Simulation summary

At the SevenNet-0 (machine-learned potential) level, Ag2La2Ca2SeS5 (space group Cm, no. 8) shows a bulk modulus of 47 GPa.
At the MACE-MPA-0 (machine-learned potential) level, CuAu2Zn (space group I-4m2) shows a bulk modulus of 124 GPa.
According to EAM (force field), Ta5Mo2 (space group R-3m) has a bulk modulus of 207 GPa.
According to GGA-PBEsol, GaCuMgSr (space group R3m, no. 160) has a bulk modulus of 39 GPa.
According to PET-MAD-S 1.6 (machine-learned potential), B3PAsSb (space group P3m1, no. 156) has a bulk modulus of 135 GPa.
At the PET-MAD-S 1.6 (machine-learned potential) level, Lu3LaN2Se2F2 (space group Cm, no. 8) shows a bulk modulus of 71 GPa.
At the GGA-PBEsol level, Rh3AgGa2 (space group P2/m) (remark: doubtful: it relaxed to a cell whose proportions differ from the given one's by over 8%) shows a bulk modulus of 203 GPa.
According to SevenNet-0 (machine-learned potential), Ag4TiSc5In2 (space group I4/mmm, no. 139) (remark: doubtful: it relaxed to a cell whose proportions differ from the given one's by over 8%) has a bulk modulus of 79 GPa.